DFT results

Task: estimate the AM05 result for cubic TiCrIrZn intermetallic (F-43m, #216) (parallel spins).
Answer: density of states within about 0.4 eV of the Fermi energy 0.427 states/eV per atom, spin polarization near the Fermi level -58.57 % and maximum spin magnetic moment on a single atom 2.664 Bohr magnetons

Task: estimate the WC result for orthorhombic Nb2MoO8 (niobium molybdenum oxide) (Cmm2, #35) (uniaxially strained by -1.2% along [010]).
Answer: E_strain 1.886 meV atom⁻¹ and uniaxial tensile stress (negative in compression) -3.738 GPa

Q: What does PET-MAD-S 1.6 (machine-learned potential) give for orthorhombic Mg4Pd3Cu intermetallic (Cmmm, #65)?
A: The V/N is 15.6 Å³/atom.

Task: estimate the r²SCAN+D3(BJ) result for monoclinic TeBr (C2/m, #12).
Answer: computed smallest direct gap 1.185 eV

Task: estimate the DFT (r2SCAN) result for rhombohedral Sc4RhCu2Ga intermetallic (R-3m, #166).
Answer: V/N 17.4 Å³/atom

Task: estimate the SCAN result for cubic ScIr2In intermetallic (Fm-3m, #225).
Answer: formation energy per atom -0.71 eV per atom

Q: What does DFT (LDA) give for monoclinic SnZr2Se3Te2S (Cm, #8)?
A: The density of states within about 0.2 eV of the Fermi energy is 0.287 states/eV per atom.

Task: estimate the DFT (r2SCAN) result for trigonal NiCu5 intermetallic (P-3m1, #164).
Answer: V/N 11.3 Å³/atom

Task: estimate the DFT (LDA) result for rhombohedral Sc3Ga3WO12 (scandium gallium tungsten oxide) (R3, #146) (remark: doubtful: it includes the strain energy of another functional's geometry).
Answer: formation energy per atom -2.99 eV per atom

Q: What does DFT-PBEsol give for CaMn2O5 (Pmmn) (remark: not the ground state)?
A: The V/N is 10.5 Å³/atom.

Task: estimate the EAM (force field) result for tetragonal TaPd7 intermetallic (I4/mmm, #139).
Answer: Hill-averaged shear modulus G_H 30.39 GPa, Young's modulus (Voigt–Reuss–Hill average) 86.22 GPa, elastic stiffness c11 180.0 GPa, elastic stiffness c12 168.8 GPa, elastic stiffness c13 174.1 GPa and elastic stiffness c33 207.2 GPa

Task: estimate the HSE06+D3(BJ) result for monoclinic C8H10P2 (P21/c, #14) (P = 4 GPa).
Answer: computed smallest direct gap 3.992 eV

Task: estimate the DFT (r2SCAN) result for tetragonal Cr5Rh intermetallic (P4/mmm, #123) (remark: doubtful).
Answer: density of states within about 0.2 eV of the Fermi energy 0.690 states/eV per atom, spin polarization near the Fermi level 82.35 %, Hill-averaged shear modulus G_H 100.7 GPa, Young's modulus (Voigt–Reuss–Hill average) 239.2 GPa, elastic stiffness c11 254.3 GPa and elastic stiffness c12 41.62 GPa

Q: What does MACE-MPA-0 (machine-learned potential) give for orthorhombic WIr2Co intermetallic (Amm2, #38) (remark: without LO-TO splitting)?
A: The top zone-centre optical mode is 216 1/cm.

Q: What does B1WC give for trigonal ordered NaTaSe1.5S0.5 (P3m1, #156) ((0001) in-plane biaxial strain of -2%) (remark: doubtful: the k-points may have missed a band edge, or a crossing of bands)?
A: The computed band gap E_g is 1.17 eV.

Task: estimate the rVV10 result for monoclinic C7H5P (Pc, #7) (remark: doubtful).
Answer: hole conductivity effective mass (directional harmonic mean) 2.511 m₀

Task: estimate the WC result for tetragonal Hf2Ir2Co2InSn (P-4m2, #115) (at the lattice parameters of Hf2Ir2Co2ZnIn).
Answer: density of states within about 0.2 eV of the Fermi energy 0.424 states/eV per atom, spin polarization near the Fermi level 25.70 % and maximum spin magnetic moment on a single atom 1.214 Bohr magnetons

Task: estimate the DFT-PBEsol result for orthorhombic CaZrSe3 (calcium zirconium selenide) (Pnma, #62).
Answer: formation energy per atom -1.56 eV per atom

Task: estimate the DFT (LDA) result for orthorhombic CoCu3 intermetallic (Cmcm, #63) (uudd state).
Answer: magnetic moment per atom 0.00 μB/atom

Q: What does TASK give for tetragonal In2CS (I-42d, #122)?
A: The electron effective mass is 0.13 m₀.

Task: estimate the DFT-PBEsol result for Ti2Au2AlGa (P-4m2).
Answer: hole conductivity effective mass (directional harmonic mean) 1.558 m₀, Hill-averaged shear modulus G_H 54.21 GPa, Young's modulus (Voigt–Reuss–Hill average) 143.0 GPa, elastic stiffness c11 214.9 GPa and elastic stiffness c12 71.73 GPa

Q: What does WC give for tetragonal Cd3BeS3Se (P4/mmm, #123)?
A: The density of states within about 0.2 eV of the Fermi energy is 0.139 states/eV per atom.

Q: What does DFT-PBEsol give for orthorhombic LuCoAl2 intermetallic (Cmcm, #63)?
A: The bulk modulus B is 105 GPa.

Q: What does DFT (LDA) give for trigonal Sn3SSe2Te3 (P3m1, #156) (remark: doubtful: it relaxed to a cell whose proportions differ from the given one's by over 8%)?
A: The V/N is 26.3 Å³/atom.